orthorhombic KHCO2 (potassium methanoate) in Cmcm, No. 63
functional: r2SCAN
abs(CQ) for O: 8.28 MHz
frequency of the uppermost O NQR line: 2.43 MHz

orthorhombic Rb2Ni3S4 in Fmmm, No. 69
functional: r2SCAN
abs(CQ) for S: 3.56 MHz
frequency of the uppermost S NQR line: 1.79 MHz

orthorhombic ScCoSn in Cmcm, No. 63
functional: r2SCAN
abs(CQ) for Co: 11.6 MHz
frequency of the uppermost Co NQR line: 2.46 MHz
tin electric field gradient (Vzz): 10.3 ×10²¹ V/m²
asymmetry parameter of the electric field gradient at Sn: 0.91

orthorhombic BaLaAuTe2Se in Cmcm, No. 63
functional: r2SCAN+rVV10
abs(CQ) for La: 18.2 MHz
frequency of the uppermost La NQR line: 3.86 MHz
tellurium electric field gradient (Vzz): 28.3 ×10²¹ V/m²
asymmetry parameter of the electric field gradient at Te: 0.06
selenium electric field gradient (Vzz): 16.0 ×10²¹ V/m²
asymmetry parameter of the electric field gradient at Se: 1